Calculated properties

| compound | space group | system | functional | remark | result |
|---|---|---|---|---|---|
| unmodified GaN (10-10) surface | - | ordered monolayer of the alcohol C4H10O (R-OH → RO* + H*, R = butyl, H* on a surface anion), 2.43 molecules/nm², 2 per cell | rev-vdW-DF2 | this kind of calculation missed its lab check | monolayer thickness d between the uppermost atoms of the uncoated substrate and of the molecules, neglecting H 3.1 Å |
| amorphous ternary oxide containing indium and gallium in a mole ratio of 1 to 5 | - | O atom (bonded to 1 In and 2 Ga; 3.82 Å from the defect) at an O vacancy holding two H (charge +2; as one H on metal and a hydroxyl; the missing O was bonded to 1 In and 2 Ga; nearest metals Ga at 1.8 Å, Ga at 1.9 Å, In at 2.5 Å, Ga at 3.2 Å and Ga at 3.6 Å) | LAK on r²SCAN geometries | such values missed their lab check; a learned potential made the glass | ¹⁷O quadrupole coupling constant (C_Q) 4.75 MHz |
| Hf(NMe2)4 adsorbed on bare anatase TiO2(001) | - | coverage 0.78 per nm², reacted: split into HfC6H18N3 (on O and Ti) and C2H6N (on Ti), 1 Hf-N bond opened | HSE06-D3//r²SCAN+rVV10 | not checked against measurements; the real surface's reconstruction is left out; the surface is metastable, as it has a lower form; other products may be lower | reactive adsorption energy E_ads vs. gas-phase adsorbate (more negative = stronger binding) -5.53 eV |
| layered hexagonal (held flat) ZnO with Li on 16.7% of the cation sites and In on 16.7% of the cation sites | - | stress-free, one quasi-random Zn32Li8In8O48 cell | r²SCAN+rVV10 | - | ECN of O 4.4; average length of bonds to O 2.043 Å |
| unsupported (110) thin film of fluorite-structured CeO2 (Fm-3m) with 8 cation layers | - | with 1 × (3 O → 2 N) substitution on each surface per 42 Å² cell | LDA on r²SCAN+rVV10 geometries | not checked against measurements | surface formation energy (mean of both faces, relative to the crystal and free NH3 and H2O at 0 K) 3.36 J/m^2; energy relative to the bulk cubic (fluorite, Fm-3m) phase and free NH3 and H2O at 0 K 1091.0 meV per cation; ΔE per 3 O → 2 N substitution (vs. bare film, NH3 in, H2O out, negative if favorable) 5.242 eV; magnitude of the vacuum-level offset between the two faces 0.00 eV |
| Ti3SiC2 | P63/mmc | K migration by the vacancy mechanism, on Si's site, paired with a vacancy of Si | r²SCAN | - | QTAIM charge of K in the ground-state configuration 0.45 e; m_K, lowest-energy state 0 Bohr magnetons; ΔV_rel (ground state) 11.6 Å³; shortest K–Ti interatomic distance in the most stable configuration 2.81 Å; shortest K–Si interatomic distance in the most stable configuration 3.12 Å; shortest K–C interatomic distance in the most stable configuration 3.58 Å |
| bare Cu(111) surface | - | C atom (bonded to N and 3 C) of intact adsorbed tBuNHNH2, areal coverage of 1.14 per square nanometer | r²SCAN on r²SCAN+rVV10 geometries | - | Q_Bader of C (ground state) 0.35 e |
| amorphous ternary oxide containing indium and gallium in a mole ratio of 3 to 1 | - | In atom (with a share of the trapped electrons; neighbours O at 2.03, 2.15, 2.21, 2.34 and 2.48 Å; nearest metal In at 2.91 Å; 2.78 Å from the defect) at interstitial H (charge -1; as a hydroxyl; nearest metals In at 2.4 Å, In at 2.6 Å, In at 2.8 Å, In at 2.8 Å and In at 3.5 Å) | r²SCAN | a learned potential made the glass; it may ionize in a larger cell; metals trap two of the electrons, and in HSE06 such forms are almost never as stable as charge +1; includes a lasting rearrangement of the glass | defect-induced increase in the s-electron population of the atom's sphere 0.07 |
| clean rutile SnO2(110) | - | ordered monolayer of the thiol C11H25NS (R-SH → RS* + H*, R = 11-aminoundecyl, H* on a surface anion), 2.33 molecules/nm², 1 per cell | BEEF-vdW on rev-vdW-DF2 geometries | not checked against measurements; sensitive to the slab's thickness | reaction energy per molecule relative to the uncoated surface and gas-phase molecules (negative = favorable) -2.34 eV |
| gas-phase dissociation SeH(OSiMe3)⁻ → SeH + OSiMe3⁻ | - | - | ωB97M-V//ωB97X-D3(BJ) | not checked against measurements | reaction energy for dissociation at 0 K 0.71 eV |
| bare monoclinic ZrO2(-111) | - | surface Zr atom (bonded to 6 O, and to I of the adsorbate; 1.4 Å below the adsorbate-free surface's top heavy atom; one of 4 alike) beside reacted TiI4 (split into I3Ti (on O and Zr) and I (on Zr)), coverage 0.75 per nm² | r²SCAN+rVV10 | other products may be lower | length of the shortest zirconium–oxygen bond 2.02 Å; d_max(Zr–O) 2.24 Å; substrate–adsorbate bond distance d(Zr–I) 3.19 Å |
| reaction Al(EtCp)(CH3)* → Al(EtCp)* + CH3* on Al/Ru-terminated RuAl(110) | - | - | harmonic transition-state theory on RPBE//rev-vdW-DF2 | - | 300 °C reverse rate constant per site at unit coverages, log10(k/s⁻¹) 3.2 |